First-principles data

* an O vacancy near the interface of nitrided SiO2 on the polar faces of 4H-SiC, 0.4 Å into the amorphous SiO2 from interface 1, the Si face, (0001), of 4H-SiC against nitrided SiO2, total charge 0, reaction: Si-Si + HF → Si-F + H-Si: r2SCAN + harmonic transition-state theory (remark: one path at one site in one model; may include a change elsewhere in the stack; only H's modes are counted; no tunnelling; not checked against measurements) factor by which the forward reaction is faster with hydrogen than with deuterium at 125 °C 4.2, factor by which the forward reaction is faster with hydrogen than with deuterium at 400 °C 2.5, KIE (k_H/k_D) of the reverse reaction at 125 °C 2.5, KIE (k_H/k_D) of the reverse reaction at 400 °C 1.9
* N vacancy near the interface of a SiO2 layer on the polar faces of Al0.25Ga0.75N, 5.9 Å into the Al0.25Ga0.75N from interface 2, the N face, (000-1), of Al0.25Ga0.75N against SiO2, total charge +2, reaction: H in the N vacancy → the vacancy + H on a nearby anion: r2SCAN + harmonic transition-state theory (remark: one path at one site in one model; only H's modes are counted; no tunnelling; not checked against measurements) factor by which the forward reaction is faster with hydrogen than with deuterium at 125 °C 1.2, factor by which the forward reaction is faster with hydrogen than with deuterium at 400 °C 1.3
* regular Hf-O bond near the interface of amorphous HfO2 on monolayer WSe2, 2.4 Å into the amorphous HfO2 from interface 1, total charge 0, reaction: Hf-O + HF → Hf-F + H-O: r2SCAN+rVV10 + harmonic transition-state theory (remark: one path at one site in one model; only H's modes are counted, with one too many at the saddle; no tunnelling; not checked against measurements) factor by which the forward reaction is faster with hydrogen than with deuterium at 125 °C 1.5, factor by which the forward reaction is faster with hydrogen than with deuterium at 400 °C 1.2, KIE (k_H/k_D) of the reverse reaction at 125 °C 2.0, KIE (k_H/k_D) of the reverse reaction at 400 °C 1.5
* V_O near the interface of SiO2 on Si0.75Ge0.25(001), Si0.75Ge0.25 lattice-matched in plane to Si, 2.0 Å into the amorphous SiO2 from interface 1, total charge 0, reaction: Si-Si + HCl → Si-Cl + H-Si: r2SCAN + harmonic transition-state theory (remark: one path at one site in one model; may include a change elsewhere in the stack; only H's modes are counted; no tunnelling; not checked against measurements) factor by which the forward reaction is faster with hydrogen than with deuterium at 125 °C 2.5, factor by which the forward reaction is faster with hydrogen than with deuterium at 400 °C 1.9, KIE (k_H/k_D) of the reverse reaction at 125 °C 2.7, KIE (k_H/k_D) of the reverse reaction at 400 °C 1.9
* Si DB backed by three O atoms near the Si(001)/SiO2 interface, 3.1 Å into the amorphous SiO2 from interface 1, total charge 0, reaction: Si• + HF → Si-F + H: r2SCAN + harmonic transition-state theory (remark: one path at one site in one model; only H's modes are counted, with one too many at the saddle; no tunnelling; not checked against measurements) factor by which the forward reaction is faster with hydrogen than with deuterium at 125 °C 3.2, factor by which the forward reaction is faster with hydrogen than with deuterium at 400 °C 1.8
* regular Al-O bond near the interface of amorphous Al2O3 on monolayer MoS2, 2.1 Å into the amorphous Al2O3 from interface 1, total charge 0, reaction: Al-O + H2 → Al-H + H-O: r2SCAN+rVV10 + harmonic transition-state theory (remark: one path at one site in one model; may include a change elsewhere in the stack; only H's modes are counted, with one too many at the saddle; no tunnelling; not checked against measurements) factor by which the forward reaction is faster with hydrogen than with deuterium at 125 °C 1.0, factor by which the forward reaction is faster with hydrogen than with deuterium at 400 °C 1.2
* Ge DB backed by three O atoms near the Ge(001)/GeO2 interface, 3.7 Å into the amorphous GeO2 from interface 2, total charge 0, reaction: Ge-Cl + H2O → Ge-OH + HCl: r2SCAN + harmonic transition-state theory (remark: one path at one site in one model; an end point may not be fully relaxed; only H's modes are counted, with one too many at the saddle; no tunnelling; not checked against measurements) factor by which the forward reaction is faster with hydrogen than with deuterium at 125 °C 3.1, factor by which the forward reaction is faster with hydrogen than with deuterium at 400 °C 1.8, KIE (k_H/k_D) of the reverse reaction at 125 °C 1.5, KIE (k_H/k_D) of the reverse reaction at 400 °C 1.3
* three-coordinated Ge defect (2 × Ge, 1 × O neighbors) near the interface of Ge(001) with Al2O3, 0.3 Å into the Ge from interface 2, the lower (001) face of Ge against Al2O3, total charge 0, reaction: Ge-H → H in one of that atom's back bonds: r2SCAN + harmonic transition-state theory (remark: one path at one site in one model; only H's modes are counted; no tunnelling; not checked against measurements) factor by which the forward reaction is faster with hydrogen than with deuterium at 125 °C 2.0, factor by which the forward reaction is faster with hydrogen than with deuterium at 400 °C 1.7
* unbroken Si-O bond near the HfSiO4-on-Si(001) interface, 0.1 Å into the Si from interface 1, the upper (001) face of Si against HfSiO4, total charge 0, reaction: Si-O + HF → Si-F + H-O: r2SCAN + harmonic transition-state theory (remark: one path at one site in one model; only H's modes are counted, with one too many at the saddle; no tunnelling; not checked against measurements) factor by which the forward reaction is faster with hydrogen than with deuterium at 125 °C 0.7, factor by which the forward reaction is faster with hydrogen than with deuterium at 400 °C 0.8